aluminium in Fm-3m, substitutional-interstitial Cu-N pair (Cu on the Al site), 108-site supercell | PBEsol on rescaled r2SCAN geometries (remark: not checked against measurements; may not be converged with the k-mesh) | maximum binding energy among the configurations examined (attraction positive): 0.012 eV
ruthenium metal in P63/mmc, pair of nitrogen and oxygen interstitials, 96-site supercell, 2.23 Å apart, sharing 1 host neighbour, N beside 4 Ru, O beside 4 Ru | r2SCAN meta-GGA (remark: not checked against measurements) | binding energy Eb (positive values indicate an attractive interaction): -1.083 eV